Task: estimate the r2SCAN result for TiTaCrRu [P4mm, #99].
Answer: V_zz(Ru) -2.76 ×10²¹ V/m², electric field gradient asymmetry η at the ruthenium nucleus 0.00, magnitude of e²qQ/h at the Ru site 30.7 MHz and highest ν_NQR(Ru) 9.20 MHz

Task: estimate the r2SCAN result for TbPtGe [Pnma, #62].
Answer: V_zz(Ge) 6.87 ×10²¹ V/m², electric field gradient asymmetry η at the germanium nucleus 0.11, magnitude of e²qQ/h at the Ge site 32.6 MHz and highest ν_NQR(Ge) 5.42 MHz

Task: estimate the r2SCAN result for BaMgSn2 [Pnma].
Answer: V_zz(Ba) 4.15 ×10²¹ V/m², electric field gradient asymmetry η at the barium nucleus 0.11, magnitude of e²qQ/h at the Ba site 23.7 MHz, highest ν_NQR(Ba) 11.9 MHz, V_zz(Mg) 0.64 ×10²¹ V/m² and electric field gradient asymmetry η at the magnesium nucleus 0.41

Q: What does r²SCAN+U give for LiMgVF6 [P42nm, #102]?
A: The V_zz(Li) is -0.054 ×10²¹ V/m², the electric field gradient asymmetry η at the lithium nucleus is 0.54, the magnitude of e²qQ/h at the Li site is 0.052 MHz, the highest ν_NQR(Li) is 0.027 MHz, the V_zz(Mg) is 0.69 ×10²¹ V/m² and the electric field gradient asymmetry η at the magnesium nucleus is 0.18.

Task: estimate the r2SCAN result for Ag14AlSn [Amm2].
Answer: V_zz(Al) 0.54 ×10²¹ V/m², electric field gradient asymmetry η at the aluminum nucleus 0.22, magnitude of e²qQ/h at the Al site 1.92 MHz and highest ν_NQR(Al) 0.570 MHz

Task: estimate the r2SCAN result for NaBeVO4 [I-4].
Answer: V_zz(Na) 1.02 ×10²¹ V/m², electric field gradient asymmetry η at the sodium nucleus 0.00, magnitude of e²qQ/h at the Na site 2.55 MHz, highest ν_NQR(Na) 1.28 MHz, V_zz(Be) 0.02 ×10²¹ V/m² and electric field gradient asymmetry η at the beryllium nucleus 0.00

Q: What does r²SCAN+rVV10 give for Th3Bi4 [I-43d, #220]?
A: The V_zz(Th) is 2.32 ×10²¹ V/m², the electric field gradient asymmetry η at the thorium nucleus is 0.00, the magnitude of e²qQ/h at the Th site is 174 MHz, the highest ν_NQR(Th) is 52.3 MHz, the V_zz(Bi) is -6.94 ×10²¹ V/m² and the electric field gradient asymmetry η at the bismuth nucleus is 0.00.

Task: estimate the r²SCAN+rVV10 result for C6H16Cl2N4O10 [P21/c, #14].
Answer: V_zz(Cl) -1.01 ×10²¹ V/m², electric field gradient asymmetry η at the chlorine nucleus 0.63, magnitude of e²qQ/h at the Cl site 1.99 MHz and highest ν_NQR(Cl) 1.06 MHz

Q: What does r²SCAN+rVV10 give for GaBi [P4/nmm, #129]?
A: The V_zz(Ga) is -1.89 ×10²¹ V/m², the electric field gradient asymmetry η at the gallium nucleus is 0.00, the magnitude of e²qQ/h at the Ga site is 7.83 MHz, the highest ν_NQR(Ga) is 3.92 MHz, the V_zz(Bi) is -23.7 ×10²¹ V/m² and the electric field gradient asymmetry η at the bismuth nucleus is 0.00.

Q: What does r²SCAN+rVV10 give for Sn4PoSe3 [Pm]?
A: The V_zz(Po) is 24.6 ×10²¹ V/m² and the electric field gradient asymmetry η at the polonium nucleus is 0.73.

Task: estimate the r²SCAN+rVV10 result for AuSb2 [P-3m1, #164].
Answer: V_zz(Sb) 3.08 ×10²¹ V/m², electric field gradient asymmetry η at the antimony nucleus 0.00, magnitude of e²qQ/h at the Sb site 40.5 MHz and highest ν_NQR(Sb) 12.1 MHz

Task: estimate the r²SCAN+rVV10 result for Rb4La3YS8 [R-3m].
Answer: V_zz(La) 6.76 ×10²¹ V/m², electric field gradient asymmetry η at the lanthanum nucleus 0.23, magnitude of e²qQ/h at the La site 33.7 MHz, highest ν_NQR(La) 7.18 MHz, V_zz(Y) 2.06 ×10²¹ V/m² and electric field gradient asymmetry η at the yttrium nucleus 0.00